Simulation summary

diamond cubic Si (space group Fd-3m), C on Si's site next to N on Si's site, charge 0, spin 1/2, about C3v symmetry, nucleus: Si with 4 Si at 2.35 to 2.36 Å, 4.03 Å from the atom with the most spin, mean of 3 alike; DD-PBE0 on HSE06 geometries (remark: sensitive to the k-mesh; the isotropic part lacks core polarization); ²⁹Si a_iso: 3.91 MHz; ²⁹Si anisotropic hyperfine parameter b (with A∥ = a + 2b): -0.73 MHz
4H-SiC (space group P63mc), In on Si's site, 4H polytype, charge 0, spin 1/2, on the hexagonal site of Si, about C1 symmetry, nucleus: Si with 4 C at 1.86 to 1.89 Å, 5.01 Å from the atom with the most spin; DD-PBE0 on HSE06 geometries (remark: rough, as it's sensitive to the k-mesh; the isotropic part lacks core polarization); ²⁹Si a_iso: 16.6 MHz; ²⁹Si anisotropic hyperfine parameter b (with A∥ = a + 2b): -2.70 MHz